r²SCAN run on 4H-silicon carbide in P63mc, defect pair of interstitial hydrogen and boron on the carbon site, on the quasi-cubic site of C, net spin 1 μB at charge -1 and 0 μB at charge -2 (remark: one charge is never the lowest (negative U); the pair isn't bound at some charges) finished: configuration coordinate displacement ΔQ for the -1/-2 transition = 1.75 amu^½ Å, largest single-atom relaxation between charge states -1 and -2 = 0.91 Å
PBEsol on r²SCAN geometries run on free monolayer of h-BN, one impact of a neutral 15 eV Ar atom, incident along the normal, aimed at a point 0.1 Å from the highest B atom, on a line that passes 0.10 Å from B at the top and 1.38 Å from N at the top, slab at 0 K, at the moment of the greatest force on the projectile (remark: not checked against measurements; one trajectory, not a mean) finished: potential energy relative to the slab at rest and the projectile at infinity = 8.04 eV
HSE06 run on zircon-type hafnium silicate, defect pair of a silicon antisite on the hafnium site and nitrogen on the oxygen site, in its lowest form at each charge (remark: the supercell may bias an open shell's anisotropy; not checked against measurements) finished: CTL (+1/0) referenced to the valence band edge, cell volume changed hydrostatically by -1.5% = 2.456 eV, CTL (+1/0) referenced to the valence band edge, -2% in-plane biaxial strain on (001) = 2.349 eV, thermodynamic transition level (+1/0) relative to the valence band maximum, uniaxial stress along [100] giving -1% strain, energetically preferred orientation = 2.432 eV
RPBE run on Ti diffusion along the Σ3 (110) twist grain boundary in bcc Mo (remark: the same calculation in r2SCAN missed its lab check) finished: migration energy of the Ti–vacancy pair on Mo sites along [1-12] = 1.17 eV, migration energy of the Ti–vacancy pair on Mo sites along [1-1-1] = 0.93 eV
PBE0-D3(BJ)/SMD//B3LYP-D4 run on the aqueous oxidation of the Si-Ge bond of SiH2(GeH3)-GeH3 (a cluster model of SiGe) by H2O2, 6 further explicit waters, etchant at 1 mol/L, multistep oxidation (remark: this method missed its lab check; ωB97M-V's barriers for Ge and SiGe are far above those from measured etch rates) finished: Gibbs free energy barrier at 25 °C (largest rise from the reactants or any preceding minimum) = 109.0 kJ mol⁻¹, log10 k (Eyring, per bond, k in s⁻¹, 25 °C, 1 M etchant) = -6.3
r²SCAN run on Ru (ruthenium) in P63/mmc, free-standing (11-20) slab, 0.68 nm thick,, 5 atomic layers, with 5 F atoms/nm² adsorbed in an ordered layer on the top face (remark: magnetic here, unlike the bulk, perhaps spuriously; functionals differ widely on its moments) finished: highest atom-resolved magnetic moment = 1.04 Bohr magnetons, min. on-site moment μ_min (negative if antiparallel to μ_max) = -0.94 Bohr magnetons, net total of the atom-resolved magnetic moments (11-atom cell) = 0.23 Bohr magnetons
harmonic transition-state theory on rev-vdW-DF2 run on adsorbed NbBr5 reacting with adsorbed Si to give adsorbed NbBr4 plus adsorbed SiBr on the Si-terminated (10-12) surface of NbSi2 precovered with 13.7 Si per nm², 1.53 nm² cell (remark: this method missed its lab check on clean surfaces' barriers; the surface itself rearranges; the layer has a lower arrangement that the search missed; may be too fast, as any rise to the separated fragments isn't counted) finished: common logarithm of the rate constant of the forward reaction in s⁻¹ per site, at 200 °C and unit coverages = 4.8, common logarithm of the rate constant of the forward reaction in s⁻¹ per site, at 300 °C and unit coverages = 6.3, common logarithm of the rate constant of the forward reaction in s⁻¹ per site, at 400 °C and unit coverages = 7.3
RPBE//r²SCAN+rVV10 run on fluorinated (-111) facet of m-HfO2 carrying 18.3 F per square nanometre, ligand transfer F* + TiCl4 → Cl* + TiFCl3, which hands Cl to a top Hf atom (originally bonded to 5 F and 3 O; already with 2 Cl in place of as many F; already 2.8 Å from its original site), 1.31 nm² cell (remark: r2SCAN+rVV10 missed its lab check on barriers; a higher saddle may lie on the way; a lower path may exist; the barrier may be largely the molecule's release from another site; the starting surface has a lower form; the surface is metastable, as it has a lower form) finished: transition state energy with respect to the separated reactants = 2.18 eV, reverse activation barrier relative to the adsorbed products = -0.09 eV
r²SCAN run on excess argon atom in a-TaN, mean over cells (remark: not checked against measurements; a saddle's energy may be too low, if the glass itself settled; leaves out a cell with no converged saddle; a learned potential made the glass) finished: zero-point correction to the activation energy of permeation (from Ar gas) = 0.04 eV, zero-point energy correction to the activation energy for diffusion = 0.00 eV
DD-r²SCAN run on alpha-gallium nitride, defect pair of phosphorus on the nitrogen site and calcium on the gallium site, net spin 0 μB at charge +3 and 1 μB at charge +2, in a metastable form at charge +3 (remark: it has rearranged away from the named sites; one charge is never the lowest (negative U); the same atoms are lower as another defect; such values missed their lab check) finished: vertical transition energy for radiative electron capture, initial charge state +3 = 2.82 eV, vertical optical ionization energy, hole to the valence band, initial charge state +3 = 0.87 eV
ωB97M-V/SMD//B3LYP-D4 run on wet-etch step in which aqueous HF2⁻ breaks the Ti-O bond of the TiO2 cluster model Ti(OH)3-OTi(OH)3, 3 further explicit waters, etchant at 1 mol/L, a path on which the metal first binds the new group (remark: this method missed its lab check; includes the metal's uptake of water; the metal may hold too few waters; forms with a further bridge, which can be much lower, were left out) finished: ΔG of TS1 for Ti-F bond formation at 25 °C with respect to the separate reactants = 5.6 kJ mol⁻¹, G(TS2) − ΣG(isolated reactants) for the Ti–F bond-forming step at 25 °C = -23.3 kJ mol⁻¹, relative Gibbs energy of TS3 (Ti-O scission, 25 °C, separated reactants = 0) = -22.7 kJ mol⁻¹
r²SCAN run on monoclinic zirconium dioxide in P21/c, carbon on the oxygen site, on the O site with 3 Zr neighbours at a mean 2.09 Å, net spin 1 μB at charge +1 and 0 μB at charge 0, in a metastable form at charge 0 (remark: one charge is never the lowest (negative U); this method missed its lab check) finished: transition level ε(+/0) measured from the VBM = 2.74 eV, donor ionization energy (+/0) = 1.41 eV
r²SCAN run on α-quartz silica in P3221, defect pair of tin on the silicon site and aluminum on the silicon site, net spin 2 μB at charge +1 and 1 μB at charge 0, in a metastable form at charge 0 (remark: one charge would lose its carrier to a band; depends on the cell's size; such values missed their lab check) finished: effective phonon frequency ħΩ for charge state +1 in the +1/0 configuration coordinate diagram = 14 meV, Franck–Condon shift dFC in charge state 0, from the geometry of charge state +1 = 0.44 eV, Huang–Rhys factor S for relaxation in charge state 0 from the geometry of charge state +1 = 9.7, effective phonon frequency ħΩ for charge state 0 in the +1/0 configuration coordinate diagram = 16 meV, PL FWHM (0 K, electron capture, initial charge +1) = 0.49 eV
HISS + one-dimensional multiphonon theory with HSE06 coupling run on ordered Hf0.5Zr0.5O2 in Pc, interstitial nitrogen, net spin 1 μB at charge +4 and 0 μB at charge +3, in a metastable form at charge +3 (remark: one charge is never the lowest (negative U); an unsure charge correction; the host also self-traps holes; the repulsion is overstated; such values missed their lab check badly, and real capture can be far faster) finished: hole trapping cross-section at 300 K, direct multiphonon mechanism, trap charge +3 before capture = 7.8e-22 cm²
PBEsol ΔSCF on HSE06 geometries run on SiO2/Si(001), O atom (bonded to 1 Si at 1.59 Å and 1 Sb at 1.92 Å with an angle of 170°; bonded to the added Sb; 3.8 Å into the amorphous SiO2 from the interface) at a Si dangling bond (backed by three O) with Sb in place of the Si (charge 0; 3.0 Å into the amorphous SiO2 from the interface) in a stack (remark: atoms' shifts narrowly missed their lab check; one small model of the interface) finished: O 1s core-level shift with respect to the mean binding energy in the interior of a-SiO2 without the defect = -1.05 eV, ΔE_init(O 1s) relative to the mean binding energy inside defect-free a-SiO2 = -0.33 eV, final-state relaxation component of the oxygen 1s photoemission shift from the average line inside the amorphous SiO2 before the defect is introduced = -0.72 eV
DD-PBE0 on HSE06 geometries run on w-aluminum nitride, defect pair of zirconium on the aluminum site and silicon on the aluminum site, charge 0, spin 1, about C1 symmetry, nucleus: Si with 4 N at 1.71 to 1.79 Å, part of the defect, 3.2 Å from the atom with the most spin finished: net unpaired spin inside the atomic Voronoi polyhedron = 0.026 electrons